DFT results

Calculations on the (110) surface of YZrCo2 (space group P4/mmm) (6.8 Å film) with r2SCAN (remark: doubtful) yield a maximum site-projected spin moment of 1.316 μ_B.

With r2SCAN, we obtain for the Ga2 Mn2 Si1 (10-10) surface (space group P-3m1, #164) (10.4 Å thin film) a surface energy γ of 1.47 J m-2.

With OFR2, we obtain for a neutral V_C center (next to 3 Nb and 3 Ti) in C3 Nb1 Ti2 (space group P-3m1, #164) (24-atom host supercell, chemical potentials taken from the elemental phases) (remark: doubtful: it includes the strain energy of another functional's geometry) an E_form of 1.09 eV.

With HSE06, we obtain for Ni5 P1 V1 (space group P4/mmm, #123) a calculated VBM–CBM gap of 0.00 eV.

With rVV10, we obtain for a free-standing 2D crystal of P1 S2 Zr2 (space group R-3m, #166) (number of layers: 1) a DOS near E_F (about ±0.2 eV) of 0.401 states/eV per atom.

Calculations on the Cd1 Pb3 Sn1 Te5 (010) surface (space group Cm, #8) (4.5 Å thin film) with PBEsol yield an ionization energy of 4.94 eV.

Calculations on Cs3 O4 Tc1 (space group I-42m, #121) with PBEsol yield a volume of 23.5 Å³/atom.

Calculations on Ni1 Pd3 S4 (space group P42/m, #84) with PBEsol+DMFT yield a maximum PM-phase persistent d-shell moment of 0.146 μ_B and a maximum instantaneous local moment of a d shell of 0.995 μ_B.

Calculations on a neutral V_Sr center (next to 6 Pd and 2 Si) in Pd3 Si1 Sr3 (space group P-1, #2) (28-atom supercell) with r2SCAN yield a DOS near E_F (about ±0.4 eV) of 0.426 states/eV per atom.

Calculations on a neutral Ge vacancy (site 2 of 3) in ZrFe6Ge6 (space group P6/mmm) (39-atom cell) with optPBE-vdW (remark: not the ground state) yield a DOS near E_F (about ±0.4 eV) of 0.937 states/eV per atom, a DOS spin polarization near E_F of -33.61 %, a total magnetization of the cell of 25.88 μ_B and a maximum site-projected spin moment of 1.569 μ_B.

Calculations on the (11-20) surface of Sc2InS (space group R-3m) (3.5 Å film) with MACE-MPA-0 (machine-learned potential) yield a surface energy γ of 1.03 J m-2.

Calculations on the (010) surface of Ca5MgS6 (space group C2/m) (5.9 Å film) with LDA yield an ionization energy of 4.21 eV.

With HSE06, we obtain for the Ni2 Pd1 Sn4 (001) surface (space group C2/m, #12) (5.1 Å thin film) a calculated VBM–CBM gap of 0.00 eV.

Calculations on the (001) surface of Ti2W2C3 (space group C2/m) (10.3 Å film) with r2SCAN yield a DOS near E_F (about ±0.2 eV) of 0.440 states/eV per atom.

With LDA, we obtain for the (11-20) surface of Mg3N2 (space group R-3c) (5.4 Å film) an electron affinity of 2.34 eV.

With r2SCAN, we obtain for Au1 Br5 Cu1 I1 Rb2 (space group Fmm2, #42) a formation energy from the elements of -1.12 eV/atom.